DFT results

crystal, space group, method, m_e*[001] [m_0], electron effective mass along b [m_0], effective electron mass in the a direction [m_0]
Gd3VO7, "C2221, No. 20", r²SCAN, 1.1, 2.7, 4.8